Crystal  Symmetry  Method  Calculated Eg^dir [eV]
InGaSeTe  P3m1, No. 156  HSE06+D3  0.910